Relaxed structures from a DFT study of these cases:
- an N vacancy with added H near the interface of Si3N4 on the polar faces of Al0.25Ga0.75N
- an N vacancy near the interface of Si3N4 on the polar faces of Al0.25Ga0.75N

They can include metastable forms and reference structures, such as a clean host or a free molecule. Learned potentials proposed many of the starting structures, and made any amorphous part.

A periodic cell (Al20Ga55H22N145Si50), relaxed in HSE06:
292
Lattice="11.4786 0 0 -0.4415 11.4701 0 -0.3003 -0.2072 23.7841" pbc="T T T"
H 7.278 10.323 0.007
N 10.195 1.198 0.468
N 0.036 6.626 0.533
N 9.174 4.406 0.672
N 6.988 1.978 0.797
N 3.831 2.71 0.825
N 0.75 3.517 0.832
N 6.088 5.025 0.759
N 2.113 8.897 0.844
N 10.555 9.678 0.825
N 4.306 11.067 0.756
N 8.299 7.37 0.911
N 5.235 8.038 0.91
N 1.629 0.413 0.955
N 3.092 5.802 0.958
N 7.464 10.418 0.994
Ga 8.739 2.495 1.239
Ga 10.133 7.855 1.332
Al 9.243 10.967 1.314
Ga 6.533 0.272 1.419
Ga 3.358 0.887 1.427
Al 0.399 1.675 1.357
Ga 5.683 3.189 1.393
Ga 10.95 4.867 1.391
Ga 7.831 5.571 1.437
Al 4.755 6.264 1.45
Ga 1.781 7.048 1.376
Al 0.829 10.187 1.424
Ga 2.575 4.09 1.456
Ga 6.98 8.629 1.537
Ga 3.891 9.327 1.49
N 8.78 2.515 3.25
N 9.213 10.938 3.231
N 0.344 1.756 3.273
N 10.952 4.846 3.304
N 10.087 7.84 3.292
N 0.844 10.075 3.331
N 6.512 0.205 3.365
N 3.478 0.953 3.376
N 5.646 3.32 3.35
N 2.56 4.053 3.404
N 7.813 5.545 3.361
N 4.809 6.327 3.371
N 1.716 7.112 3.37
N 6.932 8.614 3.446
N 3.878 9.322 3.416
Ga 1.671 0.445 3.918
Ga 10.083 1.241 3.943
Ga 6.984 2.014 3.923
Ga 9.192 4.286 3.95
Al 3.022 5.829 3.923
Ga 10.529 9.647 3.932
Ga 3.888 2.753 3.985
Ga 0.786 3.521 3.969
Al 6.072 5.054 3.967
Ga -0.05 6.607 3.994
Ga 8.315 7.341 3.975
Al 5.197 8.079 4.007
Al 2.119 8.852 4.001
Ga 7.439 10.436 3.965
Ga 4.329 11.143 4.03
N 6.08 5.041 5.85
N 1.668 0.46 5.895
N 10.076 1.227 5.897
N 6.967 1.962 5.895
N 3.87 2.75 5.927
N 0.747 3.549 5.926
N 9.236 4.302 5.901
N 2.967 5.847 5.853
N -0.058 6.563 5.943
N 8.31 7.361 5.911
N 5.162 8.131 5.884
N 2.133 8.852 5.905
N 10.51 9.651 5.883
N 7.402 10.461 5.916
N 4.345 11.132 5.98
Al 6.524 0.218 6.526
Ga 8.741 2.501 6.511
Ga 5.644 3.258 6.528
Ga 2.544 4.051 6.522
Al 10.961 4.814 6.54
Ga 7.847 5.553 6.485
Ga 4.747 6.32 6.505
Al 1.687 7.095 6.508
Ga 10.089 7.875 6.538
Ga 6.945 8.65 6.489
Al 3.865 9.368 6.517
Ga 3.427 0.964 6.563
Ga 0.361 1.741 6.562
Ga 0.799 10.146 6.561
Ga 9.19 10.916 6.551
N 6.506 0.226 8.43
N 10.967 4.819 8.444
N 7.79 5.541 8.414
N 1.673 7.098 8.407
N 6.898 8.64 8.426
N 3.88 9.336 8.406
N 3.387 0.998 8.525
N 0.387 1.71 8.535
N 8.733 2.508 8.453
N 5.599 3.282 8.486
N 2.579 4.007 8.482
N 4.79 6.315 8.462
N 10.061 7.916 8.477
N 0.798 10.188 8.54
N 9.187 10.914 8.507
Ga 9.173 4.319 9.028
Al 6.07 5.033 9.041
Ga 8.26 7.358 8.978
Al 5.178 8.091 9.008
Ga 10.059 1.241 9.113
Ga 6.957 2.007 9.089
Al 3.865 2.756 9.098
Ga 0.811 3.529 9.141
Ga 2.985 5.815 9.085
Ga -0.098 6.64 9.102
Ga 2.119 8.862 9.117
Ga 7.394 10.415 9.073
Ga 4.28 11.137 9.06
Al 1.68 0.454 9.173
Ga 10.512 9.675 9.232
N 6.082 4.995 10.938
N 8.221 7.37 10.854
N 5.14 8.085 10.889
N 3.868 2.759 10.998
N 9.176 4.333 10.953
N 2.924 5.838 11.026
N 7.393 10.424 11.033
N 4.237 11.055 11.003
N 1.646 0.45 11.098
N 10.037 1.312 11.056
N 7.02 1.995 11.062
N 0.784 3.518 11.142
N -0.11 6.725 11.058
N 2.144 8.814 11.087
N 10.496 9.74 11.28
Ga 10.941 4.908 11.544
Ga 6.903 8.607 11.514
Ga 6.438 0.181 11.583
Al 8.768 2.607 11.584
Ga 5.635 3.227 11.616
Ga 7.818 5.621 11.553
Ga 4.741 6.275 11.551
Al 3.893 9.276 11.596
Ga 3.44 0.966 11.706
Al 0.32 1.721 11.652
Al 1.652 7.079 11.69
Ga 2.58 4.059 11.783
Ga 9.857 7.943 11.81
Ga 9.088 11.047 11.755
Ga 0.9 10.108 11.87
H 0.209 1.52 13.232
H 3.676 1.112 13.286
N 6.095 0.049 13.422
N 8.957 3.005 13.392
N 4.993 6.103 13.45
N 6.877 8.327 13.403
N 10.828 5.283 13.487
N 8.107 5.832 13.462
N 1.643 7.04 13.587
N 4.08 8.723 13.558
N 5.573 3.14 13.72
N 2.961 4.242 13.657
N 9.023 0.039 13.79
Si 8.378 7.542 13.783
N 1.558 9.776 13.819
H 6.548 3.39 13.918
H -0.021 4.564 13.895
Si 9.163 4.637 13.946
H 10.817 7.986 13.906
H 4.33 9.654 13.927
Si 5.466 7.612 14.037
Si 4.554 4.645 14.207
Si 0.086 6.779 14.241
H 0.452 2.666 14.287
Si 2.47 8.35 14.321
H 9.321 11.019 14.338
Si 5.615 1.369 14.458
Si 6.963 11.221 14.472
Si 8.85 1.763 14.558
N 0.563 3.403 14.994
N 7.273 1.415 15.141
Si 2.196 3.883 15.127
Si 0.923 10.59 15.109
N 1.55 0.796 15.37
N 10.698 10.644 15.523
N 9.229 4.349 15.606
N 8.588 7.942 15.557
N 3.394 2.728 15.71
N 5.743 7.653 15.744
N 4.682 0.467 15.773
N 10.115 1.842 15.756
N 6.621 10.193 15.764
N 4.724 4.824 15.938
N -0.294 6.724 15.931
Si 10.63 3.462 16.021
N 2.865 8.046 16.018
Si -0.081 0.805 16.12
Si 3.044 1.169 16.147
H 9.088 5.124 16.24
Si 7.112 8.6 16.218
N 1.975 5.223 16.27
Si 9.856 7.576 16.692
N 1.32 10.019 16.748
Si 4.557 3.336 16.841
Si 4.435 7.93 16.759
Si 5.303 10.863 16.77
H 6.439 2.053 16.918
Si 3.478 5.391 17.052
Si 0.536 5.688 17.068
Si -0.334 10.198 17.145
Si 2.549 9.154 17.443
N 4.287 9.575 17.389
N 11.088 4.173 17.485
N 5.716 2.355 17.575
H 6.828 6.036 17.667
N -0.127 0.314 17.846
N 2.603 1.359 17.787
N 10.341 8.897 17.765
N 9.414 6.436 17.897
N 4.098 6.694 17.95
N 6.878 0.12 18.02
N 7.142 8.76 17.956
N 3.527 4.004 18.062
H 2.045 0.626 18.196
H 8.755 2.121 18.518
N 0.634 6.714 18.472
Si 7.95 5.987 18.619
Si 7.404 10.352 18.701
Si 2.694 2.733 18.795
Si 10.071 3.867 18.917
Si 5.936 1.276 19.002
N 9.652 2.189 18.987
N 8.371 4.428 19.184
Si 10.574 6.5 19.208
N 2.134 8.833 19.178
Si 10.385 0.672 19.271
N 9.008 10.656 19.334
Si 6.529 8.122 19.528
Si 10.135 9.28 19.463
Si 4.299 6.275 19.671
N 5.004 -0.061 19.798
N 1.318 3.031 19.822
Si 1.624 7.26 19.808
N 10.933 4.968 19.932
N 3.828 2.294 19.981
N 5.443 4.902 20.029
N 2.591 5.862 20.138
N 7.518 6.856 20.068
N 4.925 7.926 20.1
N 6.664 9.746 20.136
N 6.417 2.485 20.218
N 9.914 7.761 20.151
Si 7.118 4.061 20.285
N 2.158 0.315 20.352
N -0.003 9.88 20.415
Si 1.741 10.059 20.409
Si 1.135 4.656 20.469
Si 3.792 0.729 20.645
Si 4.913 3.361 20.611
Si 4.809 9.738 20.63
Si 1.146 1.595 20.901
H -0.366 10.687 20.936
N 11.008 0.927 20.993
Si 8.705 7.364 21.3
N 0.712 7.363 21.414
H 0.163 8.22 21.354
N 3.165 9.886 21.499
Si 7.282 10.08 21.743
N 8.392 0.265 21.999
N 7.356 4.325 22.026
N 0.778 4.823 22.18
N 9.552 6.024 22.204
N 8.214 8.731 22.154
N 5.553 10.147 22.231
H 7.582 0.813 22.303
N 4.082 0.935 22.324
N 4.521 3.637 22.264
Si 9.822 1.248 22.369
N 1.677 2.292 22.39
N 10.115 3.027 22.375
H 5.47 6.137 22.388
Si -0.162 6.235 22.494
Si 8.964 4.401 22.683
Si 5.77 4.747 22.788
Si 4.07 10.821 22.79
Si 3.431 2.406 22.888
Si 0.374 3.342 22.892
H 1.876 8.676 23.609
H 10.207 9.453 23.587
H 7.949 7.324 23.685
H 4.963 7.879 23.675

A periodic cell (Al20Ga55H21N146Si50), relaxed in r2SCAN:
292
Lattice="11.4786 0 0 -0.4415 11.4701 0 -0.3003 -0.2072 23.7841" pbc="T T T"
H 7.266 10.363 0.015
N 10.216 1.198 0.494
N 0.061 6.623 0.524
N 9.197 4.401 0.684
N 7.012 1.979 0.798
N 3.856 2.707 0.848
N 0.771 3.521 0.842
N 6.104 5.024 0.772
N 2.141 8.898 0.841
N 10.577 9.679 0.816
N 4.332 11.077 0.784
N 8.32 7.368 0.899
N 5.257 8.039 0.91
N 1.653 0.414 0.962
N 3.117 5.802 0.952
N 7.486 10.421 1.001
Ga 8.764 2.495 1.246
Ga 10.157 7.851 1.313
Al 9.264 10.968 1.312
Ga 6.557 0.278 1.434
Ga 3.38 0.888 1.44
Al 0.423 1.679 1.36
Ga 5.708 3.188 1.401
Ga 10.972 4.872 1.394
Ga 7.853 5.569 1.435
Al 4.779 6.266 1.449
Ga 1.803 7.046 1.365
Al 0.853 10.184 1.413
Ga 2.597 4.092 1.456
Ga 7.004 8.631 1.527
Ga 3.917 9.329 1.494
N 9.239 10.937 3.233
N 0.369 1.757 3.278
N 8.804 2.518 3.26
N 10.977 4.848 3.311
N 10.113 7.841 3.282
N 0.869 10.074 3.326
N 6.541 0.207 3.381
N 3.502 0.954 3.39
N 5.674 3.323 3.362
N 2.587 4.058 3.407
N 7.837 5.549 3.363
N 4.835 6.33 3.375
N 1.745 7.114 3.369
N 6.96 8.614 3.442
N 3.906 9.321 3.423
Ga 1.693 0.444 3.915
Ga 10.107 1.241 3.943
Ga 7.01 2.017 3.93
Ga 9.215 4.291 3.95
Al 3.05 5.832 3.92
Ga 10.555 9.646 3.925
Ga 3.914 2.756 3.985
Ga 0.814 3.522 3.965
Al 6.1 5.059 3.971
Ga -0.023 6.612 3.988
Ga 8.344 7.344 3.968
Al 5.229 8.08 4.009
Al 2.145 8.855 3.996
Ga 7.469 10.432 3.967
Ga 4.355 11.144 4.032
N 1.696 0.462 5.895
N 10.101 1.228 5.9
N 6.993 1.965 5.903
N 3.9 2.757 5.929
N 0.777 3.551 5.923
N 9.26 4.308 5.906
N 6.114 5.049 5.86
N 2.999 5.851 5.853
N -0.027 6.566 5.944
N 8.343 7.365 5.91
N 5.199 8.135 5.892
N 2.166 8.856 5.903
N 10.539 9.652 5.881
N 7.431 10.457 5.925
N 4.375 11.134 5.985
Al 6.554 0.22 6.523
Ga 8.767 2.506 6.508
Ga 5.674 3.265 6.531
Ga 2.572 4.056 6.519
Al 10.989 4.812 6.527
Ga 7.879 5.566 6.499
Ga 4.778 6.323 6.51
Al 1.72 7.1 6.499
Ga 10.118 7.877 6.534
Ga 6.985 8.645 6.503
Al 3.897 9.371 6.515
Ga 9.219 10.915 6.548
Ga 3.457 0.971 6.553
Ga 0.388 1.744 6.554
Ga 0.828 10.148 6.55
N 6.539 0.228 8.428
N 10.998 4.81 8.429
N 7.828 5.567 8.44
N 1.716 7.105 8.399
N 3.921 9.34 8.406
N 3.419 1.012 8.517
N 0.414 1.711 8.527
N 8.758 2.513 8.452
N 5.629 3.294 8.493
N 2.606 4.013 8.482
N 4.823 6.321 8.472
N 10.103 7.918 8.479
N 6.948 8.628 8.453
N 0.828 10.195 8.534
N 9.218 10.911 8.509
Ga 9.205 4.323 9.024
Al 6.105 5.042 9.048
Ga 8.325 7.37 9.03
Al 5.218 8.095 9.013
Ga 4.31 11.151 9.044
Ga 10.084 1.242 9.102
Ga 6.981 2.01 9.088
Al 3.894 2.767 9.1
Ga 0.839 3.525 9.136
Ga 3.018 5.816 9.084
Ga -0.055 6.623 9.06
Ga 2.152 8.876 9.099
Ga 7.424 10.418 9.075
Al 1.714 0.463 9.153
Ga 10.548 9.676 9.229
N 9.201 4.333 10.943
N 6.12 5.016 10.945
N 8.343 7.393 10.949
N 5.193 8.097 10.899
N 10.055 1.305 11.044
N 3.89 2.782 11.001
N 2.954 5.844 11.034
N -0.042 6.681 10.997
N 7.414 10.424 11.033
N 4.258 11.075 10.984
N 1.684 0.465 11.073
N 7.036 1.999 11.063
N 0.807 3.491 11.14
N 2.179 8.844 11.075
N 10.534 9.732 11.299
Ga 6.959 8.612 11.531
Ga 6.455 0.188 11.579
Al 0.339 1.698 11.638
Al 8.785 2.607 11.569
Ga 5.658 3.243 11.633
Ga 10.976 4.875 11.555
Ga 7.859 5.617 11.565
Ga 4.771 6.285 11.552
Al 1.682 7.104 11.623
Al 3.933 9.302 11.569
Ga 3.469 0.987 11.695
Ga 2.581 4.061 11.806
Ga 10.05 7.888 11.82
Ga 9.106 11.043 11.757
Ga 0.932 10.154 11.857
H 0.22 1.375 13.199
H 3.709 1.135 13.283
N 6.042 0 13.405
N 8.953 3.002 13.37
N 10.796 5.271 13.434
N 6.928 8.305 13.42
N 8.098 5.801 13.489
N 4.955 6.13 13.454
N 1.458 7.246 13.502
N 4.077 8.757 13.549
N 8.986 -0.002 13.742
N 5.535 3.163 13.697
N 2.879 4.264 13.695
N 1.581 9.926 13.833
H 6.5 3.418 13.94
Si 9.221 4.619 13.94
Si 8.343 7.442 13.922
H 4.339 9.7 13.9
Si -0.082 6.748 14.043
Si 5.463 7.625 14.053
H 0.326 2.506 14.2
H 0.159 4.142 14.185
Si 4.492 4.665 14.214
Si 2.428 8.479 14.244
H 9.284 11.011 14.319
Si 5.55 1.358 14.43
Si 6.928 11.213 14.446
Si 8.808 1.737 14.498
N 0.436 3.329 14.815
N 7.227 1.415 15.076
Si 2.128 3.745 15.159
Si 0.895 10.666 15.154
N 1.49 0.863 15.452
N 9.273 4.378 15.6
N 8.549 7.945 15.598
N 10.683 10.633 15.567
N 10.033 1.756 15.678
N 3.422 2.694 15.706
N -0.311 6.976 15.745
N 4.67 0.446 15.778
N 5.734 7.697 15.752
N 6.634 10.224 15.776
N 4.69 4.848 15.915
Si 10.529 3.357 16.108
N 2.465 6.787 16.094
N 2.922 8.136 16.082
Si -0.173 0.806 16.209
Si 3.038 1.165 16.199
Si 7.096 8.636 16.247
H 9.14 5.127 16.271
N 1.714 4.738 16.467
Si 0.969 6.259 16.728
Si 9.84 7.599 16.696
N 1.324 10.05 16.796
Si 5.341 10.928 16.79
H 6.448 2.094 16.937
Si 4.554 3.397 16.86
Si 3.358 5.474 16.947
Si 4.531 7.981 16.892
Si -0.351 10.197 17.19
N 4.309 9.648 17.406
N 5.707 2.373 17.583
N 10.93 3.557 17.636
H 6.86 5.973 17.632
Si 2.591 9.296 17.573
N 2.608 1.351 17.83
N 9.438 6.359 17.803
N 10.313 8.892 17.774
N -0.2 0.301 17.913
N 4.198 6.683 17.964
N 7.104 8.764 17.969
N 6.903 0.142 18.057
N 3.549 4.064 18.07
H 1.941 0.689 18.201
N 0.658 6.802 18.368
Si 7.979 5.93 18.587
H 8.624 1.983 18.738
Si 7.401 10.345 18.75
Si 2.71 2.773 18.784
Si 5.919 1.297 19.035
Si 10.015 3.666 18.998
Si 10.628 6.389 19.076
N 8.373 4.395 19.219
N 2.175 8.865 19.235
Si 10.33 0.606 19.39
N 9.43 2.036 19.358
N 9.007 10.563 19.414
Si 10.148 9.204 19.499
Si 6.529 8.094 19.556
Si 4.309 6.246 19.663
N 5.011 -0.094 19.828
Si 1.629 7.264 19.79
N 3.885 2.275 19.934
N 1.381 2.996 19.879
N 10.972 4.913 19.856
N 7.546 6.831 20.027
N 5.455 4.894 20.059
N 2.584 5.858 20.105
N 9.967 7.644 20.084
N 4.931 7.907 20.145
N 6.66 9.721 20.169
N 6.426 2.472 20.265
Si 7.124 4.046 20.317
N 2.177 0.29 20.396
Si 1.142 4.625 20.44
N 0 9.834 20.459
Si 1.751 10.046 20.498
Si 3.811 0.733 20.648
Si 4.919 3.357 20.627
Si 4.821 9.704 20.681
Si 1.17 1.568 20.938
H -0.375 10.642 20.979
N 11.049 0.867 21.069
Si 8.757 7.306 21.257
N 0.742 7.355 21.413
H 0.182 8.207 21.368
N 3.177 9.848 21.577
Si 7.319 10.042 21.763
N 8.418 0.223 22.041
N 7.365 4.323 22.056
N 8.278 8.687 22.116
N 0.8 4.805 22.163
N 9.584 5.987 22.193
H 7.598 0.776 22.317
N 4.112 0.934 22.332
N 4.515 3.64 22.279
N 5.583 10.122 22.278
Si 9.84 1.232 22.389
N 1.697 2.268 22.431
N 10.135 3.014 22.386
H 5.479 6.142 22.408
Si -0.132 6.217 22.476
Si 8.982 4.383 22.69
Si 5.776 4.749 22.799
Si 4.096 10.819 22.817
Si 3.447 2.397 22.911
Si 0.399 3.337 22.898
H 1.92 8.674 23.603
H 10.228 9.45 23.575
H 7.972 7.317 23.668
H 4.98 7.889 23.672
